Calculated properties

## 4H-CSi, Cr substituting for C (Cr_{C}), Cr_C at the k site of the 4H polytype, relaxed off-site to a vacancy-interstitial-like geometry, +1 charge state with 3 unpaired electrons
HSE06 (partly with r²SCAN force constants) + T-matrix results
remark: not checked against measurements; the defect's scattering is probably a little low; a weak resonance can come from the cell's size; leaves out scattering by the defect's spin or reorientation; from a small supercell, whose images affect the defect strongly
resonant frequency of phonon–defect scattering: 4.5 THz

## p(2×1)-O/Mo(110) (0.5 ML, threefold hollow), C atom (in CHO2; bonded to H and 2 O) of reacted HCOOH (split into CHO2 (on Mo) and H (on O)), adsorbed at a surface density of 0.89 × 10¹⁴ per cm²
PBEsol ΔSCF on r²SCAN+rVV10 geometries results
remark: other products may be lower
C 1s core-level binding energy (CLBE, Fermi-level reference, aligned to one measured peak): 286.91 eV

## polar orthorhombic HfO2 (space group Pca2_1) with 3.12% of the cations replaced by Y and 3.12% by Ta, zero stress, single Hf30YTaO64 SQS, single domain, axis 1 ∥ long axis, axis 3 ∥ P (fluorite reference)
DFT-r2SCAN results
remark: not checked against measurements
elastic tensor component C11: 376 GPa
elastic tensor component C22: 412 GPa
elastic tensor component C33: 403 GPa
elastic tensor component C23: 132 GPa
elastic tensor component C13: 108 GPa
elastic tensor component C12: 144 GPa

## α-cristobalite SiO2(101) surface with 4.9 single silanols/nm², etch step (*O)Si(OH)3 + H2O(g) → *OH + Si(OH)4(g) (H2O breaking the last Si-O back bond; once the site has reacted with 2 H2O), A_cell = 1.63 nm²
r²SCAN+rVV10 results
remark: this method missed its lab check on barriers; a higher saddle may lie on the way
Ea (from the adsorbed state): 1.66 eV
transition-state energy minus the sum of the isolated reactant energies: 0.85 eV
backward activation energy Ea,b (adsorbed products as reference): 1.22 eV

## GaInO4Zn (P2/m), O self-interstitial (O_{i}), Ga and Zn ordered in rows, charge +1, spin 1/2, about Cs symmetry, nucleus: Ga with 5 O at 1.87 to 2.04 Å, 2.04 Å from the atom with the most spin
r²SCAN on HSE06 geometries results
remark: the state is in doubt
⁶⁹Ga quadrupole coupling constant: 5.68 MHz
atomic spin population (Voronoi partitioning): -0.002 electrons

## clean Ru(0001) surface, reaction HfCp(NMe2)3 → C11H22HfN3* + H* (by C-H scission; HfCp(NMe2)3 = (cyclopentadienyl)tris(dimethylamido)hafnium) at a full inhibitor layer of HCOOH (bound by HCOOH → CHO2* + ½ H2; 7.6 per nm²), in-plane cell area 1.57 nm²
r²SCAN+rVV10 results
remark: not checked against measurements; a product has no bond to the surface, and might desorb; the inhibitors move aside, over an unknown barrier
ΔE_rxn (separated reactants → adsorbed products): 0.02 eV

## NH2/NH-terminated amorphous Si3N4 (4.3 NH2/nm², 4.3 NH/nm²), reaction N-H* + Ru(EtCp)2 → N-Ru(EtCp)* + EtCpH (Ru(EtCp)2 = bis(ethylcyclopentadienyl)ruthenium) at a full inhibitor layer of butanoic acid (bound by nPrCOOH + NH2* → C4H7O2* + NH3; 4.3 per nm²), less one molecule per cell,, in-plane cell area 1.16 nm²
optB88-vdW//r²SCAN+rVV10 results
remark: not checked against measurements; its edge-sharing tetrahedra may be unusually reactive; one patch of a glass that a learned potential made; the separated products may be too high; the slab has a lower form
overall energy change of reaction from isolated reactants to isolated products: 2.06 eV

## Co substituting for Al at the (101)[010] symmetric tilt grain boundary in θ-CuAl2, 1.08 solute atoms per nm²
PBEsol + Landauer transport results
remark: the same calculation in r2SCAN missed its lab check on pure metals' clean boundaries; a lower structure of the clean boundary exists; what a magnetic solute adds depends strongly on the functional; the functionals differ on the solute's moment; may not be converged; its magnetic state is unsure
ΔRA relative to the clean boundary: 0.047 fΩ m²
ASR (area-specific resistance): 0.685 fΩ m²
⟨R⟩, average electron reflection probability: 40.9 %
G/A (Landauer): 0.5975 ×10¹⁵ S/m²

## gas-phase dissociative ionization e⁻ + MoO2Cl2(OMe2) → MoO2Cl(OMe2)⁺ + Cl + 2 e⁻
PBE0-D3(BJ)//ωB97X-D3(BJ) results
remark: not checked against measurements
thermochemical threshold at 0 K: 10.67 eV

## p(2×2) asymmetric-dimer reconstruction of clean Si(100), Cl atom (bonded to Si of the surface; one of 2 alike) of reacted GeCl4 (split into Cl2Ge (on Si) and 2 × Cl (on Si)), adsorbed at a surface density of 0.85 × 10¹⁴ per cm²
r²SCAN ΔSCF on r²SCAN+rVV10 geometries results
remark: its lab check passed, but had no case like this; other products may be lower
Cl 2p3/2 BE (vs. E_vac of the adsorbate-free surface, one-point calibration to experiment): 204.20 eV

## cubic rocksalt (B1) GaN with 66.7% scandium substitution on the cation sublattice, 0 GPa, Sc32Ga16N48 quasirandom supercell, single configuration
DFT-r2SCAN results
unit-cell parameter a: 4.417 Å

## gaseous Al(EtCp)Me, name: (ethylcyclopentadienyl)(methyl)aluminium
ωB97M-V//ωB97X-D3(BJ) results
remark: not checked against measurements
ionization energy without geometry relaxation: 5.88 eV
IE_ad: 4.77 eV
vertical electron affinity (VEA): 0.31 eV
adiabatic electron affinity EA_ad (anion undergoes rearrangement): 1.11 eV
E(neutral) − E(anion) at the rearranged anion geometry: 2.06 eV